We ran r2SCAN+rVV10 on an unsupported 6-cation-layer (101) slab cleaved from ferroelectric o-HfO2 (Pca21) (polarization along c, 1 OH⁻ adsorbed on the positive surface and 1 H⁺ on the negative surface per 36 Å² cell) (remark: not checked against measurements) and found that its surface energy σ (mean of both faces, relative to the crystal and free H2O at 0 K) is 1.55 J m-2, its relative energy ΔE taking the bulk m-phase (P21/c) and isolated H2O at 0 K as zero is 632.7 meV per cation, its ΔE_bulk of the parent phase relative to the m-phase (P21/c) is 44.8 meV per cation and its ΔE per surface charge pair added by H2O uptake, vs. the bare slab (negative if favorable) is -3.593 eV. We ran RPBE//rev-vdW-DF2 on the SiCl_ads → Cl_ads + Si_ads step on the Si-terminated TaSi2(10-12) surface (remark: DFT didn't follow the whole path) and found that its activation barrier relative to the adsorbed reactant is 0.87 eV. When SiH3Cl adsorbed on amorphous Si2N2O functionalized with NH2 at 1.7/nm², OH at 3.4/nm² and NH at 3.4/nm² (lateral cell area: 1.18 nm²) is calculated with transition-state theory on HSE06-D3(BJ)//r2SCAN+rVV10 (remark: not checked against measurements; one patch of a glass that a learned potential made; the slab has a lower form), the Arrhenius activation energy of molecular desorption at 250 °C is 0.40 eV, the log10 of the first-order rate constant for molecular desorption in s⁻¹ at 150 °C is 11.0, the log10 of the first-order rate constant for molecular desorption in s⁻¹ at 250 °C is 11.9, the log10 of the first-order rate constant for molecular desorption in s⁻¹ at 350 °C is 12.5 and the log10 of the first-order rate constant for molecular desorption in s⁻¹ at 450 °C is 12.9. When an In atom (bonded to 5 O; 3.95 Å from the defect) at an O vacancy (charge 0; the missing O was bonded to 1 In, 1 Ga and 1 Zn; nearest metals In at 1.7 Å, Ga at 1.7 Å, Zn at 2.4 Å, Ga at 3.0 Å and Zn at 3.7 Å) in amorphous InGaZnO4 of low density (4.75 g/cm³) is calculated with r²SCAN (remark: not checked against measurements; a learned potential made the glass; with the core hole its sign may differ), the initial-state contribution to the In 1s binding energy shift from the average over In atoms in the defect-free film is 0.07 eV and the initial-state In 1s core-level shift (CLS) from the same atom's binding energy in the pristine structure is -0.12 eV. We ran r2SCAN+rVV10 on tricarbonyl(2,3-dimethylbutadiene)ruthenium adsorbed on clean ruthenium (0001) surface (lateral cell area: 1.01 nm²) and found that its change in the cell's dipole moment on adsorption (positive if its positive end points outward) is 0.56 e Å, its adsorbate-induced work function shift is -1.03 eV, its zero-point energy correction to the adsorption energy is -0.05 eV and its entropy change on adsorption (harmonic approximation, 250 °C, 1 bar) is -247 J/(mol K). We ran r2SCAN-D4//rev-vdW-DF2 on solid Co(C12H20P)(acac) (C12H20P has SMILES CC(C)(C)c1ccc(C(C)(C)C)[p-]1) (molecular crystal, SG P-1, 2 f.u./primitive cell) (remark: the same calculation in rev-vdW-DF2 missed its lab check on differences between like compounds) and found that its electronic sublimation energy (no vibrational corrections) is 116.1 kJ mol⁻¹, its sublimation enthalpy at 298 K, estimated as the static lattice energy magnitude minus 2RT is 111.2 kJ mol⁻¹ and its D4 contribution to ΔE_sub (static) is 77.8 kJ mol⁻¹. When a C atom (in CH3; bonded to 3 H, and to Si of the surface) of reacted AlMe3 (split into C2H6Al (on O) and CH3 (on Si)) on dried non-crystalline SiO2 with strained, surface-exposed Si and free OH at an areal density of 1.4 nm⁻² (surface coverage 0.69 nm⁻²) is calculated with HSE06 ΔSCF on r2SCAN+rVV10 geometries (remark: its lab check passed, but had no case like this; one small patch, and a learned potential made the glass; the surface is metastable, as it has a lower form; other products may be lower), the C 1s core ionization energy (relative to the vacuum level of the surface with no adsorbate, calibrated using one experimental peak) is 290.49 eV. We ran r2SCAN+rVV10 on one vanadium atom on a suspended hexagonal BN single layer with one nitrogen monovacancy (deposited from above, final relaxed position) and found that its Bader charge on the V atom is 0.60 e, its V magnetic moment (Hirshfeld) is 3.17 Bohr magnetons, its total magnetisation is 4 Bohr magnetons and its shortest vanadium–boron distance is 2.10 angstrom. When the aqueous cleavage of the Si-Cl bond of Si(OSiH3)3-Cl (a cluster model of SiO2 with leftover Cl) by F⁻ (associative attack at 1 molar etchant, with 3 more water molecules included explicitly) is calculated with ωB97M-V/SMD//B3LYP-D4 (remark: this method missed its lab check; rough, as its top isn't a saddle), the contribution of the gas-phase electronic energy to Δ‡G at T = 25 °C is -43.4 kJ mol⁻¹, the implicit-solvent correction to the activation free energy at 25 °C is 13.6 kJ mol⁻¹, the zero-point energy contribution to the Gibbs free energy of activation at 25 °C is 11.4 kJ mol⁻¹, the thermal enthalpy contribution to the Gibbs free energy of activation at 25 °C is -1.0 kJ mol⁻¹ and the entropy term (-TΔS) of the free energy barrier at 25 °C is 62.8 kJ mol⁻¹. When a Si atom (bonded to 1 O at 1.65 Å and 3 Si at 2.35 to 2.47 Å; 1.2 Å into the Si from the interface) in a stack of SiO2 on (001)-oriented Si is calculated with PBEsol ΔSCF on HSE06 geometries (remark: atoms' shifts narrowly missed their lab check; one small model of the interface; the frozen core made Si's shifts 12% too large in test molecules), the Si 2p CLS vs. mean BE inside the Si is 0.97 eV, the Si 2p BE shift due to initial-state effects, relative to the average BE inside the Si is 0.70 eV and the final-state contribution to the Si 2p core-level shift relative to the mean line inside the silicon is 0.27 eV. We ran PBE0-D3(BJ)//ωB97X-D3(BJ) on the process AlFCl2(g) + e⁻ → AlFCl(g) + Cl⁺(g) + 2e⁻ (remark: not checked against measurements) and found that its thermochemical threshold at 0 K is 17.80 eV. We ran r2SCAN on r2SCAN+rVV10 geometries on a surface Si atom (bonded to H and 2 Si, and to F of the adsorbate; 1.5 Å below the adsorbate-free surface's top heavy atom) beside reacted F2 (split into 2 × F (on Si)) on silicon (100) surface (2×1) whose dimers each carry one hydrogen atom and one OH group, with all the groups on the same side of the row (surface coverage 0.85 nm⁻²) (remark: other products may be lower) and found that its ground-state QTAIM charge of Si is 1.39 e and its final-state Bader charge of Si, including the core-hole charge is 0.52 e.